Task: estimate the r²SCAN result for a (110) slab of Al$_{5}$RhTe$_{3}$O$_{18}$ (Cmm2) (remark: may be polar).
Answer: E$_{surf}$ 1.69 J m⁻²

Q: What does r²SCAN give for a (0001) slab of Lu$_{5}$In$_{5}$Te$_{8}$Se$_{2}$ (R3m) (remark: may be polar)?
A: The E$_{surf}$ is 0.14 J m⁻².